First-principles data

formula; symmetry; theory; result; measured
Sc5Ni4Si6; Immm; DFT-r2SCAN; "D_calc 4.57 g cm⁻³; ΔE vs. competing phases 5 meV/atom; cohesive energy Ec 5.33 eV atom⁻¹; electronic DOS g(EF) 0.27 per eV per atom"; -
tetragonal SiO2; I-42d; DFT-r2SCAN; "D_calc 2.24 g cm⁻³; ΔE vs. competing phases 6 meV/atom; cohesive energy Ec 6.44 eV atom⁻¹"; "SiO2 (amorphous, fused quartz): density 2200 kg/m³ (298 K); SiO2 (phase not stated): cohesive energy 6.43 eV per atom (heats of formation)"